Calculated properties

Compound & Symmetry & Theory & Remark & Energy of mixing from Pb3ZrTi2O9 and Pb3ZrHf2O9 in the Pm structure [meV/atom] \\
\hline
Pb3ZrHfTiO9 & Pm & MACE-MPA-0+D3(BJ) (machine-learned potential) & doubtful: the cell and its end members may not have kept one structure & 1.094 \\